DFT results

With r2SCAN, we obtain for chromium at the zinc position in CZTS (I-4, tetragonal) (1 in 4) a unit-cell parameter a of 5.415 angstrom, a lattice parameter c of 10.86 angstrom, a mean dopant–neighbour distance over the 4 closest atoms of 2.377 angstrom and a volume change per atom of 0.394 %.

With r2SCAN, we obtain for iridium at the cobalt position (site 3 of 5) in CoRu (P3m1, trigonal) (6.67% Ir) a unit-cell parameter a of 2.640 angstrom, a lattice parameter c of 20.59 angstrom, a mean dopant–neighbour distance over the 12 closest atoms of 2.605 angstrom and a volume change per atom of 0.746 %.

Calculations on manganese at the ruthenium position in Ru2SrBa3O9 (P-3m1, trigonal) (1 in 6) with PBEsol (remark: doubtful) yield a unit-cell parameter a of 5.787 angstrom, a lattice parameter c of 7.359 angstrom, a mean dopant–neighbour distance over the 6 closest atoms of 1.942 angstrom and a volume change per atom of 0.804 %.

Calculations on Cu2USi2 (P4/nmm, tetragonal) with PBEsol yield a unit-cell parameter a of 3.996 angstrom and a lattice parameter c of 9.520 angstrom.

Calculations on In5Ga3P4As4 (Cm) with r2SCAN yield a unit-cell parameter a of 27.10 angstrom, a length of lattice vector b of 4.131 angstrom and a lattice parameter c of 7.156 angstrom.

With r2SCAN, we obtain for lead at the indium position (site 6 of 6) in In6P2AsSb3 (Pmm2, orthorhombic) (1 in 12) a unit-cell parameter a of 4.499 angstrom, a length of lattice vector b of 4.431 angstrom, a lattice parameter c of 18.82 angstrom, a mean dopant–neighbour distance over the 4 closest atoms of 2.848 angstrom and a volume change per atom of 1.808 %.

Experimentally, ZrB2 (P6/mmm) has a = 3.16, c = 3.53 Å (AlB2 type, approximate). Calculations on AlB2-type zirconium diboride with r2SCAN yield a unit-cell parameter a of 3.168 angstrom and a lattice parameter c of 3.552 angstrom.

Calculations on Sr4S3 (R-3m) with r2SCAN yield a unit-cell parameter a of 4.265 angstrom, a lattice parameter c of 42.18 angstrom, a mass density of 3.349 g/cm3, an average nearest-neighbor distance of 3.012 angstrom and a minimum interatomic distance of 3.012 angstrom.

Calculations on AuHf4SiC2 (Amm2, orthorhombic) with r2SCAN yield a unit-cell parameter a of 13.66 angstrom, a length of lattice vector b of 3.283 angstrom, a lattice parameter c of 5.682 angstrom, a mass density of 12.55 g/cm3, an average nearest-neighbor distance of 2.425 angstrom and an average nearest-neighbor distance around Si (CN = 6) of 2.799 angstrom.

With r2SCAN+D3(BJ), we obtain for selenium at the sulfur position (site 2 of 5) in TaHf2S5Te (P1, triclinic) (1 in 20) (remark: doubtful: the cells may differ in a second way, such as a distortion that only some of them made, so their differences needn't come from the stated change) a unit-cell parameter a of 3.583 angstrom, a length of lattice vector b of 6.218 angstrom, a lattice parameter c of 9.530 angstrom and a volume change per atom of 1.106 %.

Calculations on Ti13Si3 (Pmm2, orthorhombic) with r2SCAN yield a unit-cell parameter a of 4.530 angstrom, a length of lattice vector b of 5.803 angstrom and a lattice parameter c of 9.682 angstrom.

With r2SCAN, we obtain for TiSnS2Se2 (Cm) a unit-cell parameter a of 12.88 angstrom, a length of lattice vector b of 7.140 angstrom and a lattice parameter c of 7.533 angstrom.

Calculations on Zn4Sc2YMg (R-3m, rhombohedral) with r2SCAN yield a unit-cell parameter a of 4.722 angstrom, a lattice parameter c of 23.93 angstrom, a mass density of 5.008 g/cm3, an average nearest-neighbor distance of 2.861 angstrom and a minimum interatomic distance of 2.844 angstrom.

With PBEsol, we obtain for Bi2Mg2NaCs (P4mm, tetragonal) a unit-cell parameter a of 4.791 angstrom, a lattice parameter c of 9.202 angstrom, a mass density of 4.895 g/cm3, an average nearest-neighbor distance of 3.181 angstrom and an average nearest-neighbor distance around Cs (CN = 9) of 3.988 angstrom.

Calculations on Zr3Co8Zn (Cm) with r2SCAN yield a unit-cell parameter a of 8.397 angstrom, a length of lattice vector b of 4.848 angstrom and a lattice parameter c of 8.414 angstrom.

Calculations on Ce substituting for Nb (4-fold site) in γ-Nb4N3 (I4/mmm) (12.5% Ce) with r2SCAN yield a unit-cell parameter a of 4.440 angstrom, a lattice parameter c of 8.946 angstrom, a mean dopant–neighbour distance over the 4 closest atoms of 2.351 angstrom and a volume change per atom of 5.942 %.